Q: What does r2SCAN+rVV10 give for Co2 cluster adsorbed on the clean (-111) surface of monoclinic ZrO2 (putative global minimum, unreacted with the surface) (remark: this method missed its lab check; the reference is hcp Co, though this method puts fcc lower)?
A: The per-atom energy with the bulk metal as zero is 2.16 eV.

Q: What does DFT-PBEsol give for a cluster of 4 Mg atoms on the clean β-Si3N4(0001) surface (putative global minimum, unreacted with the surface) (remark: the same calculation in r2SCAN+rVV10 missed its lab check; the surface is metastable, as it has a lower form)?
A: The per-atom energy with the bulk metal as zero is -1.46 eV, the per-atom atomisation energy of the adsorbed cluster into gas-phase atoms, leaving the clean slab is 3.18 eV and the E_frag (2 + 2 atoms, fragments adsorbed) is 0.01 eV.

Task: estimate the RPBE result for Pd_6 cluster on the clean TiC(100) surface (putative global minimum, unreacted with the surface) (remark: the same calculation in r2SCAN+rVV10 missed its lab check; this method wrongly makes the bulk metal magnetic).
Answer: per-atom energy with the bulk metal as zero 0.22 eV

Task: estimate the r2SCAN+rVV10 result for a 6-atom Pd cluster on θ-TaN(0001), with a full layer of NH in the places of the next N (lowest form found, unreacted with the surface) (remark: this method missed its lab check; a larger cell may hold a lower, longer shape; the program warned about an electronic state; the slab's magnetism may be an artefact; this method wrongly makes the bulk metal magnetic; an idealized termination).
Answer: per-atom energy with the bulk metal as zero 1.87 eV

Task: estimate the rev-vdW-DF2 result for a cluster of 2 Fe atoms on Si(111) with each top Si atom bonded to one CH3 (putative global minimum, unreacted with the surface) (remark: the same calculation in r2SCAN+rVV10 missed its lab check; an atom lies within the surface; the lowest form lies wholly beneath the top layer; the flat form isn't level).
Answer: per-atom energy with the bulk metal as zero 1.58 eV and per-atom atomisation energy of the adsorbed cluster into gas-phase atoms, leaving the clean slab 3.45 eV

Task: estimate the DFT-PBEsol result for 5-atom Fe cluster on a free-standing MoS2 monolayer with 1/16 of the top-layer S atoms removed (putative global minimum, unreacted with the surface) (remark: the same calculation in r2SCAN+rVV10 missed its lab check).
Answer: per-atom energy with the bulk metal as zero 1.46 eV and per-atom atomisation energy of the adsorbed cluster into gas-phase atoms, leaving the clean slab 4.20 eV

Task: estimate the r2SCAN+rVV10 result for Pd_3 cluster on the clean GaAs(110) surface (putative global minimum, unreacted with the surface) (remark: this method missed its lab check; an atom lies within the surface; a much lower form may have been missed; rests on an intact structure that is metastable against reacting with the surface; this method wrongly makes the bulk metal magnetic; the heaped form may be barely stable, or a saddle; the flat form isn't level).
Answer: per-atom energy with the bulk metal as zero 0.56 eV

Q: What does RPBE give for a 2-atom Cu cluster on bare C54-TiSi2(001) (lowest form found, including any reaction with the surface) (remark: the same calculation in r2SCAN+rVV10 missed its lab check; it reacts with the surface, and a lower structure may well be missing; the thin slab distorts; the surface is metastable, as it has a lower form)?
A: The per-atom energy with the bulk metal as zero is -0.36 eV and the per-atom atomisation energy of the adsorbed cluster into gas-phase atoms, leaving the clean slab is 3.40 eV.

Task: estimate the rev-vdW-DF2 result for Fe_5 cluster on the clean GaN(10-10) surface (putative global minimum, unreacted with the surface) (remark: the same calculation in r2SCAN+rVV10 missed its lab check).
Answer: per-atom energy with the bulk metal as zero 1.34 eV, per-atom atomisation energy of the adsorbed cluster into gas-phase atoms, leaving the clean slab 3.69 eV and E_frag (3 + 2 atoms, fragments adsorbed) 1.30 eV

Q: What does RPBE give for Au_2 on F-terminated TiN(111), F filling every site of the next N layer (putative global minimum, unreacted with the surface) (remark: the same calculation in r2SCAN+rVV10 missed its lab check; an idealized termination)?
A: The per-atom energy with the bulk metal as zero is 1.40 eV and the per-atom atomisation energy of the adsorbed cluster into gas-phase atoms, leaving the clean slab is 1.06 eV.

Q: What does rev-vdW-DF2 give for a cluster of 3 Al atoms on α-cristobalite SiO2(101) terminated by 2.4 OSi(CH3)3 and 2.4 OH groups per square nanometer (putative global minimum, unreacted with the surface) (remark: the same calculation in r2SCAN+rVV10 missed its lab check; may include a change of the surface itself; an atom lies within the surface; rests on an intact structure that is metastable against reacting with the surface)?
A: The per-atom energy with the bulk metal as zero is 1.88 eV and the per-atom atomisation energy of the adsorbed cluster into gas-phase atoms, leaving the clean slab is 1.47 eV.

Q: What does RPBE give for Pd_3 cluster on the clean RuAl(110) surface (putative global minimum, unreacted with the surface) (remark: the same calculation in r2SCAN+rVV10 missed its lab check; this method wrongly makes the bulk metal magnetic)?
A: The per-atom energy with the bulk metal as zero is -0.19 eV.

Task: estimate the RPBE result for the Pd_2 cluster on W(110) with a 1/2 ML (2×1) O overlayer in threefold hollows (putative global minimum, unreacted with the surface) (remark: the same calculation in r2SCAN+rVV10 missed its lab check; this method wrongly makes the bulk metal magnetic).
Answer: per-atom energy with the bulk metal as zero -0.02 eV